DFT results

| formula | space group | system | method | remark | result |
|---|---|---|---|---|---|
| monoclinic LaS2 | - | substitutional Sb impurity at the S site (SbS) (next to 5 La), site fraction 1/16 | PBEsol | doubtful: the moment doesn't fit the electron count, so bands are partly filled on this k-mesh | cell spin magnetic moment 0.782 μB; largest local magnetic moment (spin contribution) 0.192 μB |
| SrSnN2 | P4/nmm | Bi substituting for Sn, 1 in 8 | PBEsol | doubtful | cell spin magnetic moment 0.000 μB; largest local magnetic moment (spin contribution) 0.000 μB |
| Si | - | substitutional Al atom (AlSi), site fraction 1/54 | PBE | doubtful | cell spin magnetic moment 0.157 μB; largest local magnetic moment (spin contribution) 0.007 μB |
| M'-TaYO4 | - | substitutional P impurity at the O site (PO) (4-fold site), doped with 6.25% phosphorus | PBEsol | doubtful | cell spin magnetic moment 1 μB |
| CaSrF4 | R-3m | neutral F vacancy (10-fold site), 24-atom cell | PBE | - | cell spin magnetic moment 1 μB; largest local magnetic moment (spin contribution) 0.032 μB |
| In2SeS | - | Br substituting for Se in a sheet, 1 in 9 | PBEsol | doubtful | cell spin magnetic moment 0.500 μB; largest local magnetic moment (spin contribution) 0.013 μB |
| ZnCd3Se3Te | P3m1, #156 | substitutional Bi impurity at the Te site (BiTe), site fraction 1/4 | HSE06 | doubtful | cell spin magnetic moment 0.000 μB; largest local magnetic moment (spin contribution) 0.000 μB |
| GeSi3 | P3m1 | P substituting for Ge (site 3 of 3), 1 in 9 | r2SCAN | doubtful | cell spin magnetic moment 0.303 μB; largest local magnetic moment (spin contribution) 0.018 μB |
| HCrO2 | Pm | neutral Cr vacancy, 32-atom cell | PBEsol | - | cell spin magnetic moment 2.003 μB; largest local magnetic moment (spin contribution) 2.548 μB |
| Ti5SiN8 | I-4 | Ga substituting for Ti (site 1 of 2), 1 in 10 | PBE | doubtful: the moment doesn't fit the electron count, so bands are partly filled on this k-mesh | cell spin magnetic moment 0.698 μB; largest local magnetic moment (spin contribution) 0.042 μB |
| Na4SiO4 | P-1, #2 | neutral vacancy on the Na sublattice (VNa) (site 1 of 4), cell size N_atoms = 36 | r2SCAN | - | cell spin magnetic moment 1 μB; largest local magnetic moment (spin contribution) 0.139 μB |
| BaSnF4 | P4/nmm | In substituting for Sn, 1 in 4 | rev-vdW-DF2 | - | cell spin magnetic moment 0.998 μB; largest local magnetic moment (spin contribution) 0.383 μB |
| ordered Ba0.75Sr0.25S | Pm-3m, #221 | neutral vacancy on the Sr sublattice (VSr), cell size N_atoms = 32 | WC | doubtful: the moment doesn't fit the electron count, so bands are partly filled on this k-mesh | cell spin magnetic moment 1.213 μB; largest local magnetic moment (spin contribution) 0.126 μB |
| Ga3InTe2Se2 | P3m1, #156 | substitutional Sn impurity at the In site (SnIn), doped with 25% tin | SCAN | doubtful: the moment doesn't fit the electron count, so bands are partly filled on this k-mesh | cell spin magnetic moment 0.667 μB; largest local magnetic moment (spin contribution) 0.105 μB |
| ordered WS1.25Se0.75 | Cm, #8 | substitutional Sb impurity at the W site (SbW) (site 2 of 4), doped with 12.5% antimony | PBE+D3(BJ) | doubtful: the moment doesn't fit the electron count, so bands are partly filled on this k-mesh | cell spin magnetic moment 0.623 μB; largest local magnetic moment (spin contribution) 0.134 μB |
| Tl3ClBr2 | P-6m2 | S substituting for Br, 1 in 8 | RPBE | doubtful: the moment doesn't fit the electron count, so bands are partly filled on this k-mesh | cell spin magnetic moment 0.662 μB; largest local magnetic moment (spin contribution) 0.253 μB |
| AgMnPO4 | P-1 | Si substituting for P (site 1 of 2), 1 in 4 | PBE+U | - | cell spin magnetic moment 19 μB; largest local magnetic moment (spin contribution) 4.610 μB |
| Lu2TaNbO8 | P2 | Br substituting for O (site 1 of 4), 1 in 16 | r²SCAN+rVV10 | - | cell spin magnetic moment 1 μB; largest local magnetic moment (spin contribution) 0.379 μB |
| ordered Ga0.5Al0.5As | P3m1, #156 | substitutional Zn impurity at the Ga site (ZnGa) (site 2 of 3), site fraction 1/9 | PBEsol | doubtful | cell spin magnetic moment 0.042 μB; largest local magnetic moment (spin contribution) 0.003 μB |
| MnLiO2 | Fddd, #70 | neutral vacancy on the Mn sublattice (VMn), cell size N_atoms = 32 | PBEsol | - | cell spin magnetic moment 3 μB; largest local magnetic moment (spin contribution) 3.490 μB |
| GeSi9 | Cm | neutral Si vacancy (site 8 of 9), 30-atom cell | PBE | doubtful: the moment doesn't fit the electron count, so bands are partly filled on this k-mesh | cell spin magnetic moment 0.540 μB; largest local magnetic moment (spin contribution) 0.105 μB |
| SbSeBr | Pnma | neutral Sb vacancy, 24-atom cell | PBE+D3 | doubtful | cell spin magnetic moment 0.333 μB; largest local magnetic moment (spin contribution) 0.130 μB |
| Zn6S4SeTe | P3m1, #156 | substitutional Al impurity at the Zn site (AlZn) (site 5 of 6), doped with 16.7% aluminum | AM05 | doubtful | cell spin magnetic moment 0.229 μB; largest local magnetic moment (spin contribution) 0.032 μB |
| ordered Rb0.5Na0.5F | R-3m, #166 | neutral vacancy on the F sublattice (VF), cell size N_atoms = 28 | LAK | - | cell spin magnetic moment 1 μB; largest local magnetic moment (spin contribution) 0.027 μB |
| ordered In0.75Ga0.25As | P-43m, #215 | neutral vacancy on the Ga sublattice (VGa), cell size N_atoms = 32 | PBE | doubtful | cell spin magnetic moment 0.272 μB; largest local magnetic moment (spin contribution) 0.013 μB |
| ordered Zr0.5Ti0.5S2 | P-3m1, #164 | substitutional vanadium impurity at the Ti site, site fraction 1/4 | PBE+D3(BJ) | - | cell spin magnetic moment 1.062 μB; largest local magnetic moment (spin contribution) 0.990 μB |
| rock-salt ZnO | Fm-3m, #225 | substitutional H impurity at the O site (HO), doped with 25% hydrogen | PBE+U | doubtful | cell spin magnetic moment 0.157 μB; largest local magnetic moment (spin contribution) 0.019 μB |
| ordered WSe1.25Te0.75 | Pm, #6 | substitutional Fe impurity at the W site (FeW) (site 2 of 4), site fraction 1/8 | r²SCAN+rVV10 | - | cell spin magnetic moment 2 μB; largest local magnetic moment (spin contribution) 2.670 μB |
| InGa3SeS3 | P3m1 | As substituting for Se, 1 in 4 | PBE+D3(BJ) | doubtful: the moment doesn't fit the electron count, so bands are partly filled on this k-mesh | cell spin magnetic moment 0.556 μB; largest local magnetic moment (spin contribution) 0.069 μB |
| SnZrS4 | P3m1, #156 | substitutional P impurity at the S site (PS) (site 4 of 4), site fraction 1/16 | PBE+D3(BJ) | doubtful | cell spin magnetic moment 0.926 μB |
| Zn2CdTe3 | P3m1, #156 | neutral vacancy on the Cd sublattice (VCd), cell size N_atoms = 24 | PBE | doubtful: the moment doesn't fit the electron count, so bands are partly filled on this k-mesh | cell spin magnetic moment 0.775 μB; largest local magnetic moment (spin contribution) 0.069 μB |
| SnZrS2Se2 | P3m1, #156 | substitutional In impurity at the Sn site (InSn), site fraction 1/4 | AM05 | doubtful | cell spin magnetic moment 0.001 μB; largest local magnetic moment (spin contribution) 0.000 μB |